Crystal	Symmetry	Case	Functional	Remark	Result
FeSi-type PtAl	-	under +0.75% shear between [110] and [001]	DFT-PBEsol	without LO-TO splitting	highest zone-center phonon frequency 346 cm-1
VW2NbSi8	P4/mmm, No. 123	-	PET-OMat-S (machine-learned potential)	-	formation energy -0.38 eV/atom
TaRuN2	Pmma, No. 51	-	DFT-PBEsol	-	density of states within about 0.2 eV of the Fermi level 0.555 states/eV per atom; shear modulus (Hill average) 169.3 GPa; Young's modulus (Hill average) 436.5 GPa; Poisson's ratio (Hill average) 0.289; longitudinal speed of sound in a polycrystal 6.661 km/s; transverse speed of sound in a polycrystal 3.629 km/s
Tl3BiSe3	R3m, No. 160	-	DFT (LDA)	-	mean electron effective mass 0.33 m_e
HfW2MoSi4	Pm, No. 6	-	DFT-HSE06	-	calculated band gap 0.00 eV
Sr2AlNbO6	I4/m, No. 87	-	DFT-PBEsol	-	lowest optical phonon at the zone centre (negative if imaginary) 18.31 cm⁻¹
RbLiS	P4/nmm, No. 129	-	PBE0@PBE	-	calculated smallest direct gap 4.766 eV
V2Pt3Zn	P4/mmm, No. 123	-	DFT-HSE06	-	formation energy -0.68 eV/atom